Calculated properties

Formula; Space group; Functional; Result
Y3Ni6Ga2; Im-3m; DFT (r2SCAN); volume per atom 15.7 Å^3/atom
Rh5Al2As; Pbam; DFT (r2SCAN); heat of formation -0.73 eV atom⁻¹
LaYPd4; F-43m; DFT (r2SCAN); "density 9.34 g cm⁻³; decomposition energy (negative if stable) 96 meV/atom; E_coh per atom 4.87 eV atom⁻¹; DOS(EF) 0.26 per eV per atom"
Co4Ir; I4/m; DFT (r2SCAN); volume per atom 11.8 Å^3/atom
BaPt3In2; P6/mmm; DFT (r2SCAN); heat of formation -0.75 eV atom⁻¹
Sc5Zr3N8; R-3m; r²SCAN+rVV10; bulk modulus B0 235 GPa
Er2Mo2C3; C2/m; r²SCAN+rVV10; "equilibrium crystal shape (ECS) elongation 1.18; flatness of the equilibrium crystal habit 1.02; Wulff area ratio A_{hkl}/A_total for the dominant form 45 %; Wulff-shape surface energy Σγ_hkl A_hkl/ΣA_hkl 2.19 J m-2; energy of formation for a particle 5 nanometres in size -0.254 eV atom⁻¹; degree of sphericity of the equilibrium crystal habit 0.89"
Hf4GaAlC2; P-6m2; DFT (LDA); bulk modulus B0 154 GPa